First-principles data

* La2BeO4 (P-6m2): HSE06 hybrid DFT calculated band gap 3.47 eV
* TaS2Br2 (C2/m): r²SCAN+rVV10 calculated band gap 1.65 eV
* antifluorite Be$_{2}$C: HSE06 hybrid DFT calculated band gap 1.91 eV
* Co$_{15}$CrTe$_{8}$O$_{24}$F$_{16}$ (P1, no. 1): r²SCAN+U calculated band gap 1.11 eV
* SnSr$_{3}$O (R-3m, no. 166): r²SCAN+rVV10 calculated band gap 0.78 eV
* Pb$_{4}$Ca$_{2}$SrS$_{7}$ (P1, no. 1): r²SCAN+rVV10 calculated band gap 2.06 eV
* Be$_{3}$ZnTe$_{4}$ (P3m1, no. 156): DD-RSH-CAM with spin-orbit coupling calculated band gap 2.43 eV
* Sn$_{4}$AlCu$_{3}$Ir$_{2}$Hf$_{5}$ (C2, no. 5): HSE06 hybrid DFT calculated band gap 0.47 eV
* BiSrLi$_{2}$I (R-3m, no. 166): HSE06+D3 calculated band gap 1.54 eV
* LuNaCl$_{4}$ (Pbcn, no. 60): HSE06 hybrid DFT calculated band gap 6.42 eV
* SrBaLi$_{2}$P$_{2}$ (Pnnm, no. 58): HSE06 hybrid DFT calculated band gap 1.88 eV
* Ho3ScBe4Si4 (P-3m1): r2SCAN meta-GGA (remark: 4f levels left out) calculated band gap 0.00 eV